Computed values

Q: What does PET-OMat-S (machine-learned potential) give for AlGa2BN4 (space group P3m1, No. 156)?
A: The energy of formation is -0.67 eV per atom.